The band of the bend of OH bonded to Hf and Si (one mode per cell) at the reacting site before the step O-HfBr3* + NH3 → O-HfBr2(NH2)* + HBr (earlier: HfBr4 binds at O-H and loses Br as HBr) on alpha-cristobalite SiO2 (101) surface carrying 4.9 × 10¹⁴ single silanols/cm² (1.6 nm² supercell) was studied in r²SCAN+rVV10 (remark: such values missed their lab check in r2SCAN+rVV10), where its harmonic frequency equals 1145 cm⁻¹ and its harmonic wavenumber after deuteration (H → D) equals 873 cm⁻¹.